We ran GAM on Ru₃Ge (No. 225) and found that its magnetization M is 0.71 μ_B/atom. When K₂MnFCl₄ (No. 123) is calculated with HSE, the magnetization M is 0.50 μ_B/atom. When Mn₆ZnSnN₂ (No. 123) (+2% [100] uniaxial strain) is calculated with r²SCAN, the magnetization M is 2.07 μ_B/atom. When CdCuMg₂O₄ (No. 25) is calculated with PBEsol+SOC, the magnetization M is 0.08 μ_B/atom.